DFT results

With r2SCAN meta-GGA, we obtain for an atomically thin sheet of HfZr2S3Se3 a lattice constant a of 3.735 Å, a lattice constant b of 19.40 Å and a height between the outermost atoms of 3.006 Å.
Calculations on a tellurium atom occupying a sulfur lattice site (site 2 of 3) in W2S3Se (space group P1, #1) (site fraction 1/18) with r²SCAN+D3(BJ) yield a lattice constant a of 5.565 Å, a lattice constant b of 6.422 Å, a lattice constant c of 6.655 Å, a mean distance from the doped site to its 3 nearest neighbours of 2.701 Å and a change in volume per atom of 2.378 %.
Calculations on MnCO3 (manganous carbonate) (space group P2/c, #13) with r2SCAN meta-GGA (remark: not the ground state) yield a lattice constant a of 3.807 Å, a lattice constant b of 4.782 Å and a lattice constant c of 6.083 Å.
With r2SCAN meta-GGA, we obtain for CsK2CdF5 (space group Immm, #71) a lattice constant a of 4.367 Å, a lattice constant b of 6.417 Å and a lattice constant c of 12.49 Å.
Calculations on a nickel atom occupying an aluminum lattice site in YPd2Al3 (space group P6/mmm, #191) (site fraction 1/18) with r2SCAN meta-GGA yield a lattice constant a of 5.337 Å, a lattice constant c of 4.212 Å, a mean distance from the doped site to its 8 nearest neighbours of 2.577 Å and a change in volume per atom of -0.871 %.
With r2SCAN meta-GGA, we obtain for a chlorine atom occupying a selenium lattice site (site 3 of 4) in MgPb2Se3 (space group P-3m1, #164) (site fraction 1/18) a lattice constant a of 4.141 Å, a lattice constant c of 21.36 Å, a mean distance from the doped site to its 6 nearest neighbours of 3.152 Å and a change in volume per atom of -0.085 %.
Calculations on Na substituting for Sr in SrAg2S2 (space group P-3m1) (1 in 9) with r2SCAN meta-GGA yield a lattice constant a of 4.267 Å, a lattice constant c of 7.019 Å, a mean distance from the doped site to its 6 nearest neighbours of 2.990 Å and a change in volume per atom of -0.760 %.
Calculations on CaAg2Zn2 (space group I4/mmm) with r2SCAN meta-GGA yield a lattice constant a of 4.170 Å, a lattice constant c of 23.18 Å, a density of 6.370 g/cm³, a mean distance to the nearest neighbour of 2.718 Å and a shortest distance between two atoms of 2.548 Å.
Calculations on ScMnAl (space group Imma, #74) with r2SCAN meta-GGA yield a lattice constant a of 4.992 Å, a lattice constant b of 5.223 Å and a lattice constant c of 7.172 Å.
With r2SCAN meta-GGA, we obtain for a chromium atom occupying a molybdenum lattice site (6-fold site) in HfMoCN (space group P31m, #157) (doped with 11.1% chromium) a lattice constant a of 5.275 Å, a lattice constant c of 5.881 Å, a mean distance from the doped site to its 6 nearest neighbours of 2.086 Å and a change in volume per atom of -0.950 %.
With r2SCAN meta-GGA, we obtain for a cadmium atom occupying an aluminum lattice site (site 3 of 3) in In2Al5Sb7 (space group I-4m2, #119) (site fraction 1/10) a lattice constant a of 4.441 Å, a lattice constant c of 44.43 Å, a mean distance from the doped site to its 4 nearest neighbours of 2.795 Å and a change in volume per atom of 0.978 %.
With DFT (PBEsol), we obtain for Ti2Fe3As2 (space group R3m) a lattice constant a of 3.984 Å and a lattice constant c of 19.37 Å.
With r2SCAN meta-GGA, we obtain for In substituting for Cd (next to 1 S and 3 Se) in Mg2Cd2S3Se (space group P3m1) (1 in 8) a lattice constant a of 4.134 Å, a lattice constant c of 13.58 Å, a mean distance from the doped site to its 4 nearest neighbours of 2.706 Å and a change in volume per atom of 1.016 %.
Calculations on N substituting for O (site 2 of 7) in BaCoP2O7 (space group P-1) (3.57% N) with HSE06 hybrid DFT yield a lattice constant a of 5.314 Å, a lattice constant b of 7.521 Å, a lattice constant c of 7.607 Å, a mean distance from the doped site to its nearest neighbour of 1.623 Å and a change in volume per atom of 0.117 %.
Calculations on SrSnS3 (space group R-3) with r2SCAN meta-GGA yield a lattice constant a of 6.809 Å, a lattice constant c of 19.43 Å, a density of 3.863 g/cm³, a mean distance to the nearest neighbour of 2.636 Å and a shortest distance between two atoms of 2.568 Å.
With r2SCAN meta-GGA, we obtain for Zn2SnSe4 (space group P-42m, #111) a lattice constant a of 5.669 Å and a lattice constant c of 5.571 Å.
Calculations on a manganese atom occupying a copper lattice site in MoCuAl4 (space group P4/mmm, #123) (site fraction 1/4) with r2SCAN meta-GGA yield a lattice constant a of 3.990 Å, a lattice constant c of 6.514 Å, a mean distance from the doped site to its 8 nearest neighbours of 2.549 Å and a change in volume per atom of 1.578 %.
Calculations on MnCo2In (space group Fm-3m, #225) with DFT (PBEsol) yield a lattice constant a of 5.885 Å, a density of 9.372 g/cm³, a mean distance to the nearest neighbour of 2.548 Å and a mean distance from In to its 8 nearest neighbours of 2.548 Å.
Calculations on a lead atom occupying a magnesium lattice site in Mg2Fe3Sn (space group R-3m, #166) (site fraction 1/8) with DFT (PBEsol) yield a lattice constant a of 5.053 Å, a lattice constant c of 12.70 Å, a mean distance from the doped site to its 16 nearest neighbours of 3.056 Å and a change in volume per atom of 1.047 %.
Calculations on MgSnF6 (space group R-3) with HSE06 hybrid DFT yield a lattice constant a of 5.432 Å and a lattice constant c of 13.69 Å. Experiment gives MgSnF6 (R-3) a = 5.31, c = 13.58 Å (LiSbF6 type).
Calculations on a chlorine atom occupying a selenium lattice site in Cd3S2Se (space group Fdd2, #43) (site fraction 1/4) with r2SCAN meta-GGA yield a lattice constant a of 8.483 Å, a lattice constant b of 25.45 Å, a lattice constant c of 11.95 Å, a mean distance from the doped site to its 4 nearest neighbours of 2.791 Å and a change in volume per atom of 1.477 %.
Calculations on Nb2Mo6CN7 (space group P3m1, #156) with DFT (PBEsol) yield a lattice constant a of 2.864 Å and a lattice constant c of 22.66 Å.
Calculations on a silicon atom occupying a germanium lattice site in FrAlGe (space group P4/nmm, #129) (site fraction 1/8) with r2SCAN meta-GGA yield a lattice constant a of 4.336 Å, a lattice constant c of 10.13 Å, a mean distance from the doped site to its 4 nearest neighbours of 2.583 Å and a change in volume per atom of -0.206 %.
Calculations on GeP (germanium monophosphide) (space group R-3m, #166) with r²SCAN+D3(BJ) yield a lattice constant a of 3.620 Å, a lattice constant c of 22.85 Å, a density of 3.981 g/cm³, a mean distance to the nearest neighbour of 2.334 Å and a mean distance from Ge to its 4 nearest neighbours of 2.361 Å. As measured, GeP (tetragonal high-pressure phase (distorted NaCl), quenched, I4mm) has a density of 4.9 g/cm³ (X-ray density).